Simulation summary

DFT-HSE06 gives Cr on Al's site in alpha-Al2O3 (R-3c) (charge +1, spin 1, about C1 symmetry, nucleus: Al with 6 O at 1.85 to 1.96 Å, 3.27 Å from the atom with the most spin) a ²⁷Al CQ of -1.82 MHz, a nuclear quadrupole coupling asymmetry η of 0.77, a spin density integrated over the atom's Voronoi cell of 0.003 electrons, a net s-electron spin within the atom's projector augmented-wave sphere of 0.001 electrons, a p contribution to the site's PAW-sphere spin magnetisation of 0.002 electrons and a Nd↑ − Nd↓ in the atom's PAW sphere of 0.001 electrons.
DFT-HSE06 gives hafnium on the aluminum site adjacent to zinc on the aluminum site (Hf_Al–Zn_Al) in wurtzite AlN (charge +1, spin 1/2, about Cs symmetry, nucleus: Al with 4 N at 1.87 to 1.90 Å, 1.9 Å from the atom with the most spin, mean of 2 alike) a ²⁷Al CQ of 4.94 MHz, a nuclear quadrupole coupling asymmetry η of 0.44, a spin density integrated over the atom's Voronoi cell of -0.003 electrons, a net s-electron spin within the atom's projector augmented-wave sphere of -0.003 electrons, a p contribution to the site's PAW-sphere spin magnetisation of -0.004 electrons and a Nd↑ − Nd↓ in the atom's PAW sphere of 0.003 electrons.